DFT results

Within DD-PBE0 on HSE06 geometries, an In vacancy neighboring Si at the Ga position in IGZO (P2/m, monoclinic) (Ga and Zn ordered in rows, charge -1, spin 1/2, on the In site with 6 O at a mean 2.19 Å, about C1 symmetry, nucleus: In with 6 O at 2.09 to 2.25 Å, 2.24 Å from the atom with the most spin) is found to have a quadrupole coupling eQVzz/h of ¹¹⁵In of 164 MHz and a net spin on the atom (in its Voronoi cell) of -0.005 electrons.
Within ωB97M-V/SMD//B3LYP-D4, the first transition structure for hydrolytic Si–O bond scission aided by H3PO4 in Si(OSiH3)2F-OSiH3 (a molecular model of SiO2) in aqueous medium (3 further explicit waters, etchant at 1 mol/L, associative path; at this point: Si-O forms) is found to have a Si-O Wiberg bond order (bond to the leaving group) of 0.69, an intrinsic atomic orbital charge on the central Si of 1.94 e, an intrinsic atomic orbital charge on the leaving O of -0.99 e and a Si-O Wiberg bond order (forming bond) of 0.22.
A Ga atom (bonded to 4 O at 1.80 to 1.89 Å) (the lower in coupling of 2 such) in amorphous In-Ga-Zn-O (In:Ga:Zn = 2:2:1) (sample 4, generated by quenching, no defect introduced) was studied in DFT (r2SCAN) (remark: such values missed their lab check; a learned potential made the glass), where its quadrupole coupling C_Q of ⁷¹Ga equals -17.1 MHz and its field-gradient asymmetry η equals 0.57.
a free-standing (100) film of 6 cation layers cut from antipolar orthorhombic (Pbca) ZrO2 (indexed on a 10.1 × 5.3 × 5.1 Å cell, with 2 × (O added as a peroxide) on each face per 27 Å² cell) was studied in LDA on r²SCAN+rVV10 geometries (remark: not checked against measurements), where its surface energy (mean of both faces, relative to the crystal and free O2 at 0 K) equals 1.7 J/m², its energy relative to the bulk monoclinic (P21/c) phase and free O2 at 0 K equals 494.5 meV per cation, its energy of the crystal that it was cut from relative to the bulk monoclinic (P21/c) phase equals 26.4 meV per cation, its energy change from the bare film (per O added as a peroxide, taking up O2, negative if favorable) equals -0.224 eV and its magnitude of the difference between its faces' vacuum levels equals 0.00 eV.
The reaction C3H8Cl2NSi* + H* → C3H9Cl2NSi at a full inhibitor layer of trichloro(propyl)silane (bound by Si(nPr)Cl3 + H* → SiC3H7Cl2* + HCl; 2.6 per nm²) on amorphous Si3N4 with 4.3 NH2 and 4.3 NH per nm² (1.16 nm² cell) was studied in r²SCAN+rVV10 (remark: this method missed its lab check on layers' densities and losses; its edge-sharing tetrahedra may be unusually reactive; one patch of a glass that a learned potential made; other bonds change too; the slab has a lower form), where its reaction energy (to the adsorbed products) equals 2.23 eV, its reaction energy (to the separated products) equals 3.14 eV and its desorption energy of the gaseous product equals 0.91 eV.
Within ωB97X-D3(BJ), the transition state of the gas-phase reaction Si(CH3)3(N(CH3)2) + cyclo[NHSiH2NHSiH2] → Si(CH3)3(cyclo[NSiH2NHSiH2]) + HN(CH3)2 (singlet path; second reactant: a molecular model of a silazane ring of two Si; surface modeled: silicon nitride) is found to have a magnitude of the imaginary frequency of 172 cm-1 and a total Hirshfeld charge on the first reactant's atoms of 0.36 e.
Within DFT (r2SCAN), a freestanding 1.09 nm thick membrane with (110) surface orientation, made of iridium (Fm-3m, cubic) (thickness: 8 atomic layers, adsorbate: H (ordered, top side only), coverage: 9.5 atoms/nm²) is found to have a relaxed interlayer spacing (layers 1 and 2 from the top) of 1.296 Å, a relaxed interlayer spacing (layers 2 and 3 from the top) of 1.396 Å and a relaxed interlayer spacing (layers 3 and 4 from the top) of 1.363 Å.
The reaction C3H9OSi* + H2 → C3H10OSi + H* at a full inhibitor layer of (dimethylamino)trimethylsilane (bound by SiMe3(NMe2) + H* → SiC3H9* + C2H7N; 3.9 per nm²) on amorphous Ta2O5 surface with an OH density of 4.7 nm⁻² (1.27 nm² supercell) was studied in r²SCAN+rVV10 (remark: one patch of a glass that a learned potential made; the slab has a lower form), where its Bader charge of the reacting O atom at the transition state equals -1.45 e.
ClF3 adsorbed on amorphous Al2O3 with 7.2 OH per nm² (coverage 0.90 per nm², intact) was studied in rev-vdW-DF2//r²SCAN+rVV10 (remark: not checked against measurements; one small patch, and a learned potential made the glass; the surface is metastable, as it has a lower form; at best metastable, as a reacted form is lower in r2SCAN+rVV10), where its adsorption energy (negative if bound) equals -1.18 eV.
An O atom (in Cl2MoO2; bonded to Mo) of reacted MoO2Cl2 (turned into Cl3MoO2 (with Cl from the slab, on Si)) on Si(100)-(2×1):Cl with Cl–Si–Si–Cl dimers (adsorption density 0.85 nm⁻²) was studied in PBEsol ΔSCF on r²SCAN+rVV10 geometries (remark: not checked against measurements; other products may be lower; less sure, as electrons probably drifted into a level that the hole pulls down), where its core-level O 1s binding-energy shift (relative to O bonded to Mo in gaseous MoO2Cl2) equals -1.72 eV.
the clean InP(110) surface with an adsorbed W_3 cluster (lowest-energy motif found, surface reactions not excluded) was studied in r²SCAN+rVV10 (remark: may include a change of the surface itself; an atom lies within the surface; it reacts with the surface, and a lower structure may well be missing), where its shortest W-W distance within the cluster equals 3.01 Å, its shortest distance to a surface P atom equals 2.29 Å, its net Bader charge on the cluster equals 1.91 e, its net Hirshfeld spin moment on the cluster equals 0.0 μB and its adhesion energy against the free cluster frozen in this shape (positive if bound) equals 14.92 eV.
Within binary-encounter-Bethe (BEB) theory on Hartree-Fock orbitals with an ωB97M-V threshold, gaseous YCl2Br (name: bromodichloroyttrium) (remark: not checked against measurements; Hartree-Fock's electronic state may differ from DFT's) is found to have a peak total electron-impact ionization cross section of 13.9 Å² and an electron energy at the peak of the ionization cross section of 67 eV.
An In atom (neighbours O at 2.05, 2.10, 2.13, 2.16, 2.28 and 2.51 Å; nearest metal Ga at 2.81 Å; 4.12 Å from the defect) at interstitial H (charge 0; as unbonded H; nearest metals Zn at 2.3 Å, Ga at 2.5 Å, Zn at 2.7 Å, Ga at 2.7 Å and In at 2.7 Å) in amorphous In-Ga-Zn oxide (In:Ga:Zn = 1:2:1) was studied in DFT (r2SCAN) (remark: a learned potential made the glass; this method's Ga and In couplings were 30 to 70% too small in two measured radicals; the isotropic part lacks core polarization; this form is never the stable one in HSE06), where its isotropic ¹¹⁵In hyperfine coupling equals 143 MHz, its principal ¹¹⁵In hyperfine value (smallest in size) equals 134 MHz, its principal ¹¹⁵In hyperfine value (middle in size) equals 134 MHz and its principal ¹¹⁵In hyperfine value (largest in size) equals 160 MHz.
Within ωB97M-V/C-PCM//B3LYP-D4, aq. HO2⁻ oxidation of SiH2(GeH3)-GeH3 (Si-Ge bond, cluster model for SiGe) (extra explicit H2O: 3, etchant: 1 mol/L, reaction type: multistep oxidation) (remark: this method missed its lab check; the change with temperature is unreliable; ωB97M-V's barriers for Ge and SiGe are far above those from measured etch rates) is found to have a log10 of the Eyring rate per bond in s⁻¹ (80 °C, 1 mol/L of etchant) of 4.3.
Within rev-vdW-DF2, the elementary step CHCHCCH2O* + O* → CHCHCCHO* + OH* on Ru(10-15) is found to have a C-H distance in the transition state (breaking bond) of 1.55 Å, a H-O distance in the transition state (forming bond) of 1.24 Å, a magnitude of the transition state's imaginary frequency (rigid slab) of 1753 cm-1, a net Bader charge on the adsorbate in the transition state of -1.79 e and a zero-point correction to the forward barrier of -0.19 eV.
Within LAK + Boltzmann transport with a constant relaxation time, lanthanum nickel silicide (LaNi9Si2) (I41/amd, tetragonal) (r²SCAN geometry) (remark: the same calculation in r2SCAN missed its lab check on Hall coefficients for a constant mean free path; so anisotropic that a polycrystal's value can lie far from the mean) is found to have an ordinary weak-field Hall coefficient at 295 K (negative if electron-like) (field along a) of 1.44 ×10⁻¹⁰ m³/C, an ordinary weak-field Hall coefficient at 295 K (negative if electron-like) (field along c) of -4.13 ×10⁻¹⁰ m³/C and an ordinary weak-field Hall coefficient at 295 K (negative if electron-like) (averaged over directions) of -0.415 ×10⁻¹⁰ m³/C.
Within hybrid DFT (HSE06), Na on In's site in wurtzite InN (P63mc) is found to have a distance from the Na atom to its nearest neighbour, N (charge 0) of 2.32 Å, a displacement of the Na atom from the lattice site (charge 0) of 0.02 Å, a distance from the Na atom to its nearest neighbour, N (charge -1) of 2.31 Å and a displacement of the Na atom from the lattice site (charge -1) of 0.02 Å.
Within DFT (PBEsol), the B step (close-packed, with a triangular microfacet) on the (111) surface of CoSi2 (fluorite structure, unreconstructed, terrace ending in a whole Si-Co-Si layer, one layer high, from the vicinal (221) surface with terraces 10.8 Å wide, third lowest-energy edge termination in PBEsol at midway chemical potentials, whose least coordinated atom is Co with 4 neighbours, with 1 fewer Si atom per period than the crystal and its terraces would have) is found to have a lowering of the step energy by relaxation (per period) of 113 meV, a number of missing neighbours per period (within 2.76 Å, beyond the terraces') of 3.33, a step period of 3.76 Å and a step height of 3.07 Å.
Within ωB97M-V//ωB97X-D3(BJ), the gas-phase dissociative ionization e⁻ + TeMe(CF3) → Te(CF3)⁺ + CH3 + 2 e⁻ (remark: not checked against measurements) is found to have a thermochemical threshold energy at 0 K of 11.60 eV.
Within DFT (r2SCAN), beta-SrSi2 (I41/amd) (r2SCAN structure) is found to have a product ρλ of resistivity and mean free path (constant mean free path, along a) of 21.1 ×10⁻¹⁶ Ω m², a product ρλ of resistivity and mean free path (constant mean free path, along c) of 36.1 ×10⁻¹⁶ Ω m² and a product ρλ of resistivity and mean free path (constant mean free path, from the conductivity's mean over directions) of 24.5 ×10⁻¹⁶ Ω m².
the aqueous etching reaction in which HF acts with H3PO4 to split the Si–N bond of Si(NH2)3-NH2 (a model cluster for Si3N4) (microsolvated by 3 additional H2O, c(preassociated etchant) = 1 mol/L, associative path) was studied in B3LYP-D4/C-PCM (remark: this method missed its lab check; ωB97M-V's Si-N barriers are far below those from measured etch rates), where its Gibbs energy rise at 25 °C (between the two points that set ωB97M-V's barrier) equals 108.8 kJ/mol.
Hf on Si's site next to interstitial O in α-quartz SiO2 (P3221) (charge 0, C1 symmetry, atom: the defect's O, with 1 O and 1 Hf as neighbours) was studied in DFT (r2SCAN), where its single-atom (Einstein) wavenumber (stiffest axis, with all other atoms held) equals 650 cm-1, its single-atom (Einstein) wavenumber (middle axis, with all other atoms held) equals 535 cm-1 and its single-atom (Einstein) wavenumber (softest axis, with all other atoms held) equals 160 cm-1.
the gas-phase reaction CH3CH(CH3)NCCH2 → CH3CHCH2 + CH2CNH was studied in r²SCAN+rVV10//PBE0-D3(BJ) (remark: not checked against measurements), where its reaction enthalpy at 298 K equals 89.5 kJ/mol.
interfacial Ag in the Cu(111)/N-TaN(0001) coincidence interface (N-terminated TaN, WC structure type) (0.66 nm² of interface per solute atom, surface cell ratio 4:3, relative rotation 30°, residual TaN strain -0.6% / -0.6%) was studied in DFT (r2SCAN) (remark: this method missed its lab check; an idealized interface, with no sites tried inside the TaN; the fracture surfaces are metastable; the host has moments that may be an artifact), where its Rice-Wang change in the work of separation per solute atom (negative if embrittling) (solute on the TaN fracture surface) equals 0.27 eV and its change in the work of separation per area (solute on the TaN fracture surface) equals 0.07 J/m².
a free pair of neutral carbon and titanium atoms (lowest electronic state found, unrestricted calculation) was studied in scalar-relativistic r²SCAN, where its expectation value of S² (0.35 Å apart) equals 1.00, its expectation value of S² (0.4 Å apart) equals 1.00, its expectation value of S² (0.45 Å apart) equals 1.00, its expectation value of S² (0.5 Å apart) equals 1.00, its expectation value of S² (0.6 Å apart) equals 2.00 and its expectation value of S² (0.7 Å apart) equals 2.00.
the gas-phase DI process e⁻ + GeCl3(NSi2H6) → 2e⁻ + GeCl3⁺ + NSi2H6 was studied in r²SCAN-D4//ωB97X-D3(BJ) (remark: not checked against measurements), where its thermochemical threshold energy at 0 K equals 12.08 eV.
Within scalar-relativistic r²SCAN, a free pair of neutral helium and selenium atoms (lowest electronic state found, unrestricted calculation) is found to have a net number of unpaired spins (0.07 Å apart) of 0.00, a net number of unpaired spins (0.1 Å apart) of 0.00, a net number of unpaired spins (0.125 Å apart) of 0.00, a net number of unpaired spins (0.15 Å apart) of 0.00, a net number of unpaired spins (0.2 Å apart) of 0.00 and a net number of unpaired spins (0.25 Å apart) of 0.00.
Within DFT (PBEsol), w-Al0.83Sc0.17N:Ga with Ga at 16.7% of cation sites (fully relaxed Al32Sc8Ga8N48 supercell, one special quasi-random structure) (remark: the same calculation in r2SCAN+rVV10 missed its lab check) is found to have an optical permittivity perpendicular to c of 5.19 and an optical permittivity along c of 5.43.
Within r²SCAN ΔSCF on HSE06 geometries, a C atom (bonded to 4 Si at 1.86 to 1.90 Å; 0.7 Å into the 4H-SiC from the interface at the C face (000-1) of 4H-SiC) in a stack of SiO2 on 4H-SiC(0001) and (000-1) (remark: atoms' shifts narrowly missed their lab check; one small model of the interface) is found to have a core-level C 1s binding-energy shift (relative to the mean line inside the 4H-SiC) of 0.20 eV.
the dissociation step *MoO2(C2H5)I → *MoO2I + *C2H5 on the (110) facet of Mo was studied in harmonic transition-state theory on RPBE//rev-vdW-DF2, where its log10 of the forward rate constant in s⁻¹ (200 °C) equals 7.7, its log10 of the forward rate constant in s⁻¹ (300 °C) equals 8.6 and its log10 of the forward rate constant in s⁻¹ (400 °C) equals 9.2.
Within PBE0-D3(BJ)//ωB97X-D3(BJ), the gas-phase dissociative ionization e⁻ + InMe2Et → InMe2⁺ + C2H5 + 2 e⁻ (remark: not checked against measurements) is found to have a thermochemical threshold energy at 0 K of 8.15 eV.
the reaction Mo((CH3)3CN)2(N(CH3)2)2* → Mo((CH3)3CN)2(CH3NCH2)(N(CH3)2)* + H* on Si-terminated tetragonal MoSi2(112) was studied in r²SCAN+rVV10//rev-vdW-DF2 (remark: the same calculation in rev-vdW-DF2 missed its lab check; the surface itself rearranges; the barrier may be far too high, as the path may not begin at the reactant's lowest pose), where its activation barrier from the adsorbed reactant equals 1.47 eV and its energy of the transition state relative to the gas-phase reactant equals -1.99 eV.